Q: What does r²SCAN+rVV10 give for a stepped Rh(100) surface with a single Pt adatom at a close-packed step (remark: this method missed its lab check on metal adatoms; the program warned about an electronic state; the slab's magnetism may be an artefact)?
A: The atomic adsorption energy at the ascending step edge, relative to the free atom (negative if bound) is -6.145 eV.

Q: What does RPBE give for a lone Au adatom on stepped Hf(0001) at the B step (triangular microfacet) (remark: the same calculation in r2SCAN+rVV10 missed its lab check on metal adatoms)?
A: The atomic adsorption energy at the ascending step edge, relative to the free atom (negative if bound) is -4.046 eV.

Task: estimate the r²SCAN+rVV10 result for an isolated Fe adatom at the A-type step (square microfacet) of Ag(111) (remark: this method missed its lab check on metal adatoms).
Answer: atomic adsorption energy at the ascending step edge, relative to the free atom (negative if bound) -3.088 eV

Q: What does r²SCAN+rVV10 give for an isolated Ti adatom at the A-type step (square microfacet) of Al(111) (remark: this method missed its lab check on metal adatoms; the adatom is metastable, as it's lower once it enters or rearranges the surface)?
A: The atomic adsorption energy at the ascending step edge, relative to the free atom (negative if bound) is -4.148 eV.

Task: estimate the r²SCAN+rVV10 result for a single Mg adatom at a close-packed step of Nb(110) (remark: this method missed its lab check on metal adatoms; the slab's magnetism may be an artefact).
Answer: atomic adsorption energy at the ascending step edge, relative to the free atom (negative if bound) -2.591 eV

Task: estimate the RPBE result for an isolated Al adatom at the A-type step (square microfacet) of Ti(0001) (remark: the same calculation in r2SCAN+rVV10 missed its lab check on metal adatoms).
Answer: atomic adsorption energy at the ascending step edge, relative to the free atom (negative if bound) -3.807 eV

Q: What does r²SCAN+rVV10 give for an isolated Ir adatom at the A-type step (square microfacet) of Os(0001) (remark: this method missed its lab check on metal adatoms)?
A: The atomic adsorption energy at the ascending step edge, relative to the free atom (negative if bound) is -7.915 eV.

Task: estimate the RPBE result for a stepped V(110) surface with a single Mn adatom at a close-packed step (remark: the same calculation in r2SCAN+rVV10 missed its lab check on metal adatoms; the program warned about an electronic state; functionals disagree on its spin).
Answer: atomic adsorption energy at the ascending step edge, relative to the free atom (negative if bound) -3.347 eV

Q: What does r²SCAN+rVV10 give for a single Pd adatom at a close-packed step of Mo(110) (remark: this method missed its lab check on metal adatoms; the slab's magnetism may be an artefact)?
A: The atomic adsorption energy at the ascending step edge, relative to the free atom (negative if bound) is -5.168 eV.

Task: estimate the RPBE result for a stepped Ni(100) surface with a single Ru adatom at a close-packed step (remark: the same calculation in r2SCAN+rVV10 missed its lab check on metal adatoms; the adatom is metastable, as it's lower once it enters or rearranges the surface).
Answer: atomic adsorption energy at the ascending step edge, relative to the free atom (negative if bound) -4.927 eV